Calculated properties

[LDA] MoSTe (R3m, no. 160): conduction-band effective mass = 0.62 m_0
[PW91] ferroelectric orthorhombic zirconium(IV) oxide, (100) facet, 10.5 Å slab (remark: doubtful: it includes the strain energy of another functional's geometry): surface formation energy = 1.15 J m-2; vs measured: ZrO2 (monoclinic, P21/c): mean surface energy 2.9 J/m² (surface enthalpy, hydrated surface, averaged over facets, calorimetry on nanoparticles)